Formula; Symmetry; System; Method; Result
vanadia; C2/m, monoclinic; -; r2SCAN+rVV10; "elastic shear modulus 44 GPa; Young's modulus of elasticity 111 GPa"
LiBe4H4(BH4)5; P-4, tetragonal; (001) slab; r²SCAN; surface energy σ 0.1 J m⁻²
SnRuTeO7; P2_1/c, monoclinic; -; r2SCAN+rVV10; "theoretical density 6.82 g/cc; E_coh per atom 4.59 eV per atom"
Cu3Ti2Ta2O12; C2/m, monoclinic; -; r2SCAN+U; mean atomic volume 11 Å^3/atom
MnAu2Sn3; P3m1, trigonal; -; r²SCAN; mean atomic volume 24 Å^3/atom
Ga2MoO5; C2/c; -; r²SCAN; mean atomic volume 10 Å^3/atom
Zn3ZrO5; Cmcm, orthorhombic; -; r²SCAN; computed band-gap energy 2.6 eV
RbK3Na2Al2H12; P4/nmm, tetragonal; -; r²SCAN; "decomposition energy per H2 released 1.11 eV per molecule; relative mass loss Δm/m0 for the first H2 release step 3.20 %"
Mn2CoRh; Immm, orthorhombic; -; r²SCAN; "elastic shear modulus 88 GPa; Young's modulus of elasticity 219 GPa"
RuS2; Pnnm; -; r²SCAN; net magnetization 0.0 Bohr magnetons per atom
Mg8Fe2O11; P-1; -; r²SCAN; net magnetization 0.0 Bohr magnetons per atom
BaB5O4; Pmn2_1, orthorhombic; -; r²SCAN; computed band-gap energy 1.0 eV
YCo2NiZn2; Cmmm, orthorhombic; -; r2SCAN, by a search for non-collinear orders; M_tot (noncollinear) 0.00 μB per formula unit
AgCuO2; C2, monoclinic; -; r2SCAN+U; "maximum atomic magnetic moment μ_max 0.60 Bohr magnetons; net magnetization 0.00 T"
V4SiO10; P42/m; -; r2SCAN+U; formation energy per atom -2.5 eV per atom
NaHgIn3Sb4; P-43m, cubic; start: HSE06; G0W0 from HSE06 with spin-orbit coupling; "class margin from G₀W₀ quasiparticle energies 0.45 eV; E_inv (G0W0, negative for inverted bands) -0.45 eV; lasting inversion energy from one-shot GW -0.45 eV"